Computed values

| formula | case | functional | remark | quadrupole coupling C_Q of ¹¹⁵In [MHz] |
|---|---|---|---|---|
| non-crystalline In-Ga oxide of metal composition In:Ga = 3:1 | In atom (bonded to 5 O; 3.55 Å from the defect) at interstitial H (charge -1; as a hydroxyl; nearest metals In at 2.6 Å, In at 2.6 Å, In at 2.9 Å, In at 3.2 Å and In at 3.5 Å) | HSE06 on r²SCAN geometries | such values missed their lab check, which had only other elements; a learned potential made the glass; metals trap two of the electrons, and in HSE06 such forms are almost never as stable as charge +1; the sign means little, as η is near 1 | 293 |